DFT results

r2SCAN run on PuGa6 (space group P4/nbm) finished: magnetization M = 0.00 μB per atom
r2SCAN+rVV10 run on Br4 K2 Na1 Tl1 (space group P2/m, monoclinic) finished: nearest-neighbour Na–Br distance = 3.07 Å, nearest-neighbour K–Br distance = 3.18 Å, nearest-neighbour Tl–Br distance = 3.25 Å
HSE06 run on Br1 Cl5 Cs2 Th1 (space group I4mm, tetragonal) finished: calculated bandgap = 5.89 eV
r2SCAN+U run on Mn3 Nb1 Ni2 O24 P6 (space group P1, triclinic) finished: effective density of states in the valence band at 300 K = 8.8e+19 cm^-3, VB1–VB2 splitting in the spin channel of the VBM = 0.28 eV, energy distance to the opposite-spin VBM = 0.35 eV
r2SCAN run on Si4 W3 Zr2 (space group Pnma, orthorhombic) finished: shortest Si–Si distance = 2.47 Å, nearest-neighbour W–Si distance = 2.49 Å, nearest-neighbour Zr–Si distance = 2.73 Å
r2SCAN+rVV10 run on C₈H₂₁NO₄S (space group P1̄, triclinic) finished: mean atoms-in-molecules (AIM) basin volume for C = 8.6 Å^3, mean atoms-in-molecules (AIM) basin volume for H = 5.9 Å^3, mean atoms-in-molecules (AIM) basin volume for O = 17.0 Å^3, mean atoms-in-molecules (AIM) basin volume for N = 10.0 Å^3, mean atoms-in-molecules (AIM) basin volume for S = 3.7 Å^3
r2SCAN run on Cr1 Mo4 V4 (space group I4/mmm, tetragonal) finished: N(EF) = 0.67 per eV per atom
r2SCAN run on In3 K4 O8 Ru1 (space group R3̄m, rhombohedral) finished: hole effective mass in the ab plane = 4.1 m_e
r2SCAN run on In2 Mg5 Rh2 Zn1 (space group P4/mbm, tetragonal) finished: imaginary part of the interband dielectric function at 0.5 eV = 96, imaginary part of the interband dielectric function at 0.75 eV = 49, imaginary part of the interband dielectric function at 1 eV = 40, imaginary part of the interband dielectric function at 1.25 eV = 33, imaginary part of the interband dielectric function at 1.5 eV = 24, imaginary part of the interband dielectric function at 2 eV = 18
r2SCAN run on Co1 Ge2 (space group C2/m, monoclinic) finished: plasma energy = 3.83 eV, √⟨v_F²⟩ = 3.93 ×10⁵ m/s, interconnect figure of merit ρλ = 14.8 ×10⁻¹⁶ Ω m², lowest plasma frequency ωp = 2.64 eV, plasma frequency along the direction where it is highest = 4.66 eV, product of resistivity and electron mean free path along the most favourable axis = 10.6 ×10⁻¹⁶ Ω m²
r2SCAN+U run on Ba2CrNbO6 (space group Fm-3m) finished: magnetization M = 0.00 μB per atom
r2SCAN shifted to the HSE06 gap run on Ag6 Cl1 F1 Se2 (space group R3, rhombohedral) finished: refractive index n (λ → ∞) = 2.97, optical dielectric constant = 8.82, refractive index n (λ = 589 nm) = 3.14, birefringence in the long-wavelength limit = 0.124, birefringence (λ = 589 nm) = 0.482, threshold energy for direct absorption of 1 per micrometer = 1.64 eV
r2SCAN run on Sc8SbAs3Te4 (space group R-3m), 121Sb Mössbauer spectrum finished: Sb Mössbauer isomer shift with respect to InSb = 1.54 mm/s, eQV_zz(Sb) = -0.23 mm/s, Vzz(Sb) = 0.52 ×10²¹ V/m², electric field gradient asymmetry η at the antimony nucleus = 0.00
r2SCAN run on In1 N1 Y2 (space group Cmcm, orthorhombic) finished: imaginary part of the interband dielectric function at 0.5 eV = 18, imaginary part of the interband dielectric function at 0.75 eV = 17, imaginary part of the interband dielectric function at 1 eV = 16, imaginary part of the interband dielectric function at 1.25 eV = 13, imaginary part of the interband dielectric function at 1.5 eV = 14, imaginary part of the interband dielectric function at 2 eV = 13
r2SCAN run on La4MgNi2 (space group Cc) finished: La 5d electron count per atom (filled states) = 2.5, normalized first moment of the occupied La 5d projected density of states about EF = -1.51 eV, La 4f electron count per atom (filled states) = 0.2, normalized first moment of the occupied La 4f projected density of states about EF = -1.36 eV, Ni 3d electron count per atom (filled states) = 8.8, normalized first moment of the occupied Ni 3d projected density of states about EF = -2.03 eV
r2SCAN run on C2 Ca1 Rh1 Ru1 (space group I4̄m2, tetragonal) finished: unscreened Drude plasma energy = 3.83 eV, lowest principal unscreened plasma frequency = 3.40 eV, energy of the lowest plasmon mode = 12.76 eV, solar absorptance at zero transmittance = 58 %, visible light transmission (VLT) through a 10 nm film = 35 %, width of the photon-energy range with hyperbolic dispersion = 0.00 eV
r2SCAN run on Ga1 Ir1 Mg1 Ti1 (space group F4̄3m, cubic) finished: average partial charge on magnesium by Bader partitioning = 1.61 e, average partial charge on titanium by Bader partitioning = 1.38 e, average partial charge on iridium by Bader partitioning = -2.40 e, average partial charge on gallium by Bader partitioning = -0.59 e
r2SCAN run on Al2 O1 Y4 (space group I4/mmm, tetragonal) finished: partial DOS of Y 4d states at EF per eV and Y atom = 0.40, partial DOS of Al 3p states at EF per eV and Al atom = 0.26, partial DOS of O 2p states at EF per eV and O atom = 0.019
r2SCAN+rVV10 run on Br6 Cd1 Rb1 Rh1 (space group P312, trigonal) finished: electron effective mass in the ab plane = 6.9 m_e, conduction-band effective mass along c = 4.2 m_e
r2SCAN run on Hf2Ti3C4 (space group C2/m) finished: C44 = 149 GPa, C55 = 160 GPa, C66 = 140 GPa, C15 = -3.1 GPa, C25 = 6.8 GPa, C35 = 31.6 GPa
r2SCAN run on chondrodite (Mg₅Si₂O₈F₂) finished: Vzz(Si) = -1.91 ×10²¹ V/m², electric field gradient asymmetry η at the silicon nucleus = 0.22, Vzz(F) = -4.70 ×10²¹ V/m², electric field gradient asymmetry η at the fluorine nucleus = 0.70
r2SCAN run on As1 Cd1 Cu1 H1 O5 (space group Pnma, orthorhombic) finished: C11 = 191 GPa, C12 = 61.4 GPa, C13 = 74.1 GPa, C22 = 176 GPa, C23 = 63.4 GPa, C33 = 134 GPa
r2SCAN run on Nb3 Pd1 (space group Cmmm, orthorhombic) finished: C11 = 237 GPa, C12 = 160 GPa, C13 = 156 GPa, C22 = 277 GPa, C23 = 123 GPa, C33 = 293 GPa
r2SCAN run on Au6 Ca3 Ge4 Mg1 (space group Imm2, orthorhombic) finished: imaginary part of the interband dielectric function at 0.5 eV = 43, imaginary part of the interband dielectric function at 0.75 eV = 33, imaginary part of the interband dielectric function at 1 eV = 26, imaginary part of the interband dielectric function at 1.25 eV = 22, imaginary part of the interband dielectric function at 1.5 eV = 21, imaginary part of the interband dielectric function at 2 eV = 19